| crystal | case | theory | remark | result |
|---|---|---|---|---|
| HfO2:Ca (Pca2₁, 3.12% cation-site substitution, 1.56% of O sites vacant for charge balance) | (001) film, εxx = εyy = 0%, single SQS cell (Hf31CaO63), lowest unconstrained switching pathway found, 32 f.u. switched | HSE06 on r²SCAN+rVV10 geometries | not checked against measurements; the path passes a structure below both polar states | polarization reversal barrier 37.0 meV per formula unit |
| polar orthorhombic (Pca21) HfO2 with uncompensated vacancies on 6.25% of the O sites | stress-free, Hf32O60 cell, uniform polarization reversal with the polar and spacer layers swapping roles | DFT (LDA) | not checked against measurements | polarization reversal barrier 68.9 meV per formula unit; energy offset of the reversed-polarization state from the starting state, without dopant migration 17.1 meV per formula unit; Psp (half the switching charge along c) 58.6 μC cm⁻² |
| polar orthorhombic (Pca21) Hf0.5Zr0.5O2 | (111) film at +2% biaxial strain, one quasi-random Hf16Zr16O64 cell, uniform polarization reversal with oxygen crossing the cation planes, through Pbcm | DFT (LDA) | not checked against measurements | polarization reversal barrier 168.3 meV per formula unit; Psp (half the switching charge along c) 69.7 μC cm⁻² |
| Zr-doped wurtzite AlN with Zr on 18.8% of cation sites and charge-compensating vacancies on 6.25% of cation sites | zero stress, one Al36Zr9N48 SQS supercell, best unconstrained minimum-energy path found for switching 48 f.u. | r²SCAN+rVV10 | not checked against measurements | polarization reversal barrier 58.7 meV per formula unit |
| wurtzite Ga0.75Sc0.25N with In on 4.17% of the cation sites | stress-free, one quasi-random Ga34Sc12In2N48 cell, lowest unconstrained path found for polarization reversal in 48 formula units | DFT (LDA) | not checked against measurements | polarization reversal barrier 91.0 meV per formula unit |
| ZrO2:Mn (Pca2₁, 3.12% cation-site substitution, 1.56% of O sites vacant for charge balance) | stress-free, single Zr31MnO63 special quasirandom structure, collective polarization reversal through the nonpolar tetragonal intermediate | DFT-r2SCAN | not checked against measurements | polarization reversal barrier 32.0 meV per formula unit; energy offset of the reversed-polarization state from the starting state, without dopant migration 8.8 meV per formula unit; Psp (half the switching charge along c) 47.5 μC cm⁻² |
| Pca2₁ ZrO2 with Sc on 3.12% and Nb on 3.12% of the cation sites | zero stress, single Zr30ScNbO64 SQS cell, homogeneous polarization switching with polar and spacer layers interchanged | r²SCAN+rVV10 | not checked against measurements; another path to the same state is lower | polarization reversal barrier 100.2 meV per formula unit |
| polar orthorhombic (Pca21) HfO2 with Sr on 3.12% of the cation sites and compensating vacancies on 1.56% of the O sites | (111) film at -2% biaxial strain, one quasi-random Hf31SrO63 cell, uniform polarization reversal with the polar and spacer layers swapping roles | DFT (LDA) | not checked against measurements | polarization reversal barrier 64.6 meV per formula unit; energy offset of the reversed-polarization state from the starting state, without dopant migration 36.7 meV per formula unit; Psp (half the switching charge along c) 55.0 μC cm⁻² |
| Si-doped polar orthorhombic (Pca2_1) ZrO2 with Si on 6.25% of cation sites, the dopants filling adjacent cation planes normal to the polar phase's c axis in turn | Zr30Si2O64 cell at zero stress, coherent polarization reversal via the tetragonal structure | DFT-PBEsol | not checked against measurements | polarization reversal barrier 5.3 meV per formula unit; energy offset of the reversed-polarization state from the starting state, without dopant migration -20.7 meV per formula unit; Psp (half the switching charge along c) 46.4 μC cm⁻² |
| ZrO2:Ni (Pca2₁, 9.38% cation-site substitution, 4.69% of O sites vacant for charge balance) | zero stress, one Zr29Ni3O61 SQS supercell, best unconstrained minimum-energy path found for switching 32 f.u. | HSE06 on r²SCAN+rVV10 geometries | not checked against measurements; its saddle is one of uniform reversal | polarization reversal barrier 17.7 meV per formula unit |
| AlN (wurtzite), O content 12.5% of anion sites, compensating cation vacancies 4.17% of cation sites | zero stress, Al46N42O6 supercell, lowest-energy unconstrained polarization switching path found for 48 formula units | DFT (LDA) | not checked against measurements | polarization reversal barrier 80.1 meV per formula unit |
| HfO2:Co (Pca2₁, 6.25% cation-site substitution, 3.12% of O sites vacant for charge balance) | zero stress, one Hf30Co2O62 SQS supercell, best unconstrained minimum-energy path found for switching 32 f.u. | DFT (LDA) | not checked against measurements | polarization reversal barrier 31.8 meV per formula unit |
| polar orthorhombic (Pca21) ZrO2 with Ge on 12.5% of the cation sites, with the dopants filling adjacent cation planes in turn, normal to the polar phase's a axis | stress-free, Zr28Ge4O64 cell, uniform polarization reversal with the polar and spacer layers swapping roles | DFT-r2SCAN | not checked against measurements | polarization reversal barrier 25.3 meV per formula unit; energy offset of the reversed-polarization state from the starting state, without dopant migration 1.1 meV per formula unit; Psp (half the switching charge along c) 35.0 μC cm⁻² |
| ZrO2:Al (Pca2₁, 6.25% cation-site substitution, 1.56% of O sites vacant for charge balance) | (001) film with εxx = εyy = -2% in the film plane, one Zr30Al2O63 SQS supercell, all polar units switched together via the tetragonal phase | DFT-r2SCAN | not checked against measurements | polarization reversal barrier 48.4 meV per formula unit; energy offset of the reversed-polarization state from the starting state, without dopant migration 42.7 meV per formula unit; Psp (half the switching charge along c) 48.5 μC cm⁻² |
| Pca2_1 ZrO2:(Y,Ce) with 6.25% Y and 3.12% Ce on the cation sublattice and 1.56% charge-compensating V_O on the O sublattice | stress-free, single Zr29Y2CeO63 special quasirandom structure, collective polarization reversal through the nonpolar tetragonal intermediate | DFT (LDA) | not checked against measurements | polarization reversal barrier 25.9 meV per formula unit; energy offset of the reversed-polarization state from the starting state, without dopant migration 21.7 meV per formula unit; Psp (half the switching charge along c) 45.5 μC cm⁻² |
| ZrO2:Sc (Pca2₁, 6.25% cation-site substitution, 1.56% of O sites vacant for charge balance) | (111) film with εxx = εyy = 0% in the film plane, one Zr30Sc2O63 SQS supercell, all polar units switched together via the tetragonal phase | HSE06 on r²SCAN+rVV10 geometries | not checked against measurements | polarization reversal barrier 30.9 meV per formula unit |